* AuGaCl₄ [C2/m]: PBE+D3(BJ) conduction-band effective mass 0.44 mₑ
* InAl3O6 [Cm], on the lattice of InGa3O6: PBE conduction-band effective mass 0.30 mₑ
* Nb₂S₅ [Pmmn]: AM05 conduction-band effective mass 0.42 mₑ
* Sr₂ZrSnO₆ [Pmm2]: PBEsol conduction-band effective mass 0.32 mₑ
* Hf₃SiO₈ [Immm], (100) biaxial strain, ε = -2.25%: LAK conduction-band effective mass 1.01 mₑ
* Mg₂LaNbO₆ [Fm3̄m]: PBEsol (remark: doubtful: the gap is so narrow that the bands may be inverted) conduction-band effective mass 0.19 mₑ
* InGaSSe [P-6m2]: r2SCAN+rVV10 conduction-band effective mass 0.17 mₑ
* ordered Mg₀.₂₅Zn₀.₇₅O [P3m1], under uniaxial strain of +2% in the [0001] direction: PBEsol (remark: doubtful: the differences between the cells may be largely numerical noise or rounding) conduction-band effective mass 0.19 mₑ
* CuZn2GaS4 [I-42m], -1% uniaxial strain along [001]: PBE+rVV10L conduction-band effective mass 0.16 mₑ
* ScNaF₄ [R3̄m], under uniaxial strain of +2.4% in the [0001] direction: GLLB-SC (remark: doubtful) conduction-band effective mass 9.27 mₑ
* Cu₃In₂AlO₆ [C2/m]: r2SCAN conduction-band effective mass 0.53 mₑ
* Sb2SSeTe [R3m], +0.75% biaxial strain in the (0001) plane: PBE+D3 conduction-band effective mass 0.21 mₑ
* Ag₂CO₃ [C2/m]: PBEsol (remark: doubtful: the gap is so narrow that the bands may be inverted) conduction-band effective mass 0.55 mₑ
* ordered Cd₀.₁₂₅Hg₀.₂₅Zn₀.₆₂₅Se [Pm]: PBE conduction-band effective mass 0.08 mₑ
* BaAl₂HfO₆ [P4/mmm], pressure: 5 GPa: optB86b-vdW conduction-band effective mass 0.54 mₑ
* cubic RbPbI3 [Pm-3m]: SCAN conduction-band effective mass 0.17 mₑ
* ordered Ga₀.₇₅Al₀.₂₅N [Cm], +3% biaxial strain parallel to (100), zero out-of-plane strain: PBE conduction-band effective mass 0.17 mₑ
* NaFeZr₂O₆ [Amm2]: PBEsol (remark: not the ground state; doubtful) conduction-band effective mass 4.19 mₑ
* GeSb₂STe₃, 2D form, uniaxially strained in-plane by -1.5%, normal to a shortest lattice vector: PBE (remark: doubtful) conduction-band effective mass 0.11 mₑ
* MgGeO2 [C2/m], at 20 GPa: LDA (remark: doubtful: the k-points may have missed a band edge, or a crossing of bands) conduction-band effective mass 0.53 mₑ
* Ge₂N₂O [Imm2], under uniaxial strain of +3% in the [010] direction: PBE conduction-band effective mass 0.33 mₑ
* InGaO₃ [R3̄], +2.4% biaxial strain parallel to (0001), zero out-of-plane strain: PBE conduction-band effective mass 0.16 mₑ
* PtS₂, 2D form: PBEsol conduction-band effective mass 0.37 mₑ
* Pb₂In₂O₅ [Ima2]: PBE conduction-band effective mass 0.47 mₑ
* In2AlP2As [Imm2]: PBEsol conduction-band effective mass 0.08 mₑ
* Pb₂SnTiO₆ [Imm2]: PBE (remark: doubtful) conduction-band effective mass 0.50 mₑ
* ZrSiO₄ [Cmmm]: PW91 conduction-band effective mass 0.59 mₑ
* ordered SrHf₀.₅Ti₀.₅O₃ [P4/mmm]: PBEsol conduction-band effective mass 0.64 mₑ
* GaBN₂ [Aem2]: vdW-DF-C09 (remark: doubtful) conduction-band effective mass 0.67 mₑ
* Sb2S3, sheet, +0.75% biaxial strain in its plane: optB88-vdW conduction-band effective mass 0.21 mₑ
* marcasite FeS₂: MS2 conduction-band effective mass 0.83 mₑ
* ordered HfSe₁.₅S₀.₅, 2D form, uniaxial strain of -1.6% parallel to the shortest primitive vector: revTPSS (remark: doubtful) conduction-band effective mass 0.31 mₑ